isolated Ti adatom on strained Au(111) (in-plane ε_xx = ε_yy = −1.5%) / GGA-PBEsol (remark: not checked against measurements; the adatom is metastable, as it's lower once it enters or rearranges the surface) / hopping diffusion barrier in the easiest direction: 0.005 eV / barrier for exchange with a surface atom: 0.437 eV
a single Al adatom on Ir(110) / RPBE (remark: the same calculation in r2SCAN+rVV10 missed its lab check on barriers) / hopping diffusion barrier in the easiest direction: 0.282 eV / hopping diffusion barrier in the second easiest direction: 1.184 eV / barrier for exchange with a surface atom: 0.839 eV
single Co adatom on the Mo(110) surface alloy with 25 at.% Ir in the outermost layer / GGA-PBEsol (remark: not checked against measurements; the added element's arrangement is assumed) / hopping diffusion barrier in the easiest direction: 0.679 eV
a single Au adatom on Cu(110) under 3% of biaxial compression / RPBE (remark: not checked against measurements) / hopping diffusion barrier in the easiest direction: 0.345 eV / hopping diffusion barrier in the second easiest direction: 0.667 eV / barrier for exchange with a surface atom: 0.249 eV